Formula  Symmetry  System  Method  Remark  Lattice thermal conductivity at 300 K (with only the defect's mass change) [W/(m K)]
ZnInGaO4  R3m  Ti on In's site, ordered model, charge +1, no free-carrier scattering, 1e20 defects/cm³, averaged over directions  r²SCAN + T-matrix and Boltzmann transport  this method missed its lab check on dopants that give free carriers; the change in the bonds probably reaches beyond the atoms calculated; the real, disordered material conducts heat much less well  23.6